formula  space group  functional  mean imaginary relative permittivity ε″ due to interband transitions in the 800–2500 nm range  mean absorption cross section per unit volume of a small sphere in water at wavelengths from 700 to 1350 nm [μm² per μm³]  mean absorption cross section per unit volume of a small sphere in water at wavelengths from 400 to 700 nm [μm² per μm³]
Al3Fe4Si  P4/mmm, tetragonal  r²SCAN  37.2  6.7  15.7
ScSn3  Pm-3m  r²SCAN  50.8  2.6  10.2
Pd8Se  I4/mmm, tetragonal  r²SCAN  80.3  2.3  16.3
ScFeAl  Amm2  r²SCAN  48.4  4.7  18.6
Ti5VCo4  P4/mmm  r²SCAN  30.0  5.4  8.7
ZrScN  P-6m2, hexagonal  r²SCAN  33.5  6.4  18.6
CdPt5P  P4/mmm, tetragonal  r²SCAN  41.8  3.8  13.2
W5Ta11  Pm, monoclinic  r²SCAN  19.0  6.1  13.5
Hf2Se  P63/mmc  r2SCAN+rVV10  10.8  3.5  11.1
ScPdZn  Cmcm  r²SCAN  29.8  5.5  23.8
V2CrTe4  Cm, monoclinic  r2SCAN+rVV10  13.4  6.0  10.7
SnCu2Pt5  Pbam, orthorhombic  r²SCAN  58.9  3.3  17.3
BiPd2Ca2  Fdd2, orthorhombic  r²SCAN  28.6  7.0  23.0
Mg2Pd2Ga  Immm  r²SCAN  16.9  6.5  22.9
Pd3Lu  Pm-3m, cubic  r²SCAN  7.7  8.0  7.7
GaCo3Fe2  P-3m1, trigonal  r²SCAN  18.5  5.1  13.1
BaPtGe  P213  r²SCAN  20.6  6.2  16.8
GaFe7  P4/mmm, tetragonal  r2SCAN+rVV10  37.5  5.3  15.5
Nb3Zn3N  Fd-3m  r²SCAN  36.7  4.9  12.6
AlGa3La3  Imm2, orthorhombic  r2SCAN+rVV10  30.4  5.7  16.4
Zn3Ni4Mn  I4/mmm, tetragonal  r²SCAN  52.3  4.8  19.0
Ta6S  P-1, triclinic  r²SCAN  43.6  3.7  11.0
Bi2GaBa  Cmcm, orthorhombic  r²SCAN  16.3  8.8  17.0
Zr2RhCu  P21/m  r²SCAN  44.0  4.8  14.5
LaMn2Si2  I4/mmm  r²SCAN  18.6  4.2  12.6
Bi2MnTi4  I4/mcm, tetragonal  r2SCAN+rVV10  28.0  3.5  11.1
Sc4BiTe3  I4/mmm, tetragonal  r2SCAN+rVV10  5.1  16.3  14.4
Cr3Nb3N  Fd-3m, cubic  r²SCAN  56.1  3.4  9.8
Zr2Se3  C2/m, monoclinic  r²SCAN  15.1  13.2  19.9
Pd7Te  Fm-3m, cubic  r²SCAN  55.0  3.3  15.7
Ba3Ge2N2  P21/m, monoclinic  r²SCAN  1.1  4.0  11.8
Pt2Ni3B2  C2/m, monoclinic  r²SCAN  47.5  4.5  19.0